At the PET-MAD-S 1.6 (machine-learned potential) level, Cd$_{5}$S$_{2}$Se$_{2}$Te (space group I-4m2) (at 1 gigapascals) shows an average volume per atom of 28.0 Å^3/atom.

At the PET-MAD-S 1.6 (machine-learned potential) level, AgCu$_{2}$Sb (space group F-43m) (at 4 gigapascals) shows an average volume per atom of 16.0 Å^3/atom.

At the DFT-PBEsol level, Al$_{4}$AsSb$_{3}$ (space group Cmmm) (at 2 gigapascals) shows an average volume per atom of 20.1 Å^3/atom.

At the MEAM (force field) level, NiPt (space group Pm-3m) shows an average volume per atom of 12.8 Å^3/atom.